With optB86b-vdW on r2SCAN geometries, we obtain for bismuth diffusing by the vacancy mechanism in Ti$_2$CN in I4$_1$/amd, no. 141 (ordered-alloy cell, substitutional defect at Ti as a complex with a Ti monovacancy) (remark: the same calculation in r2SCAN missed its lab check; diffusion in real samples may be far faster) a Q with thermal equilibrium vacancies (relative to bulk Ti) of 9.63 eV.
With PBEsol on r2SCAN geometries, we obtain for chromium diffusing by the vacancy mechanism in MoP in P$\bar{6}$m2, no. 187 (Mo-site species + V_Mo pair, chemical-potential range cut off by elemental precipitation or spontaneous vacancies, stability against other compounds not imposed) (remark: the same calculation in r2SCAN missed its lab check; diffusion in real samples may be far faster) an activation energy of diffusion with equilibrium vacancies, Mo-rich of 6.49 eV and an activation energy of diffusion with equilibrium vacancies, P-rich of 4.97 eV.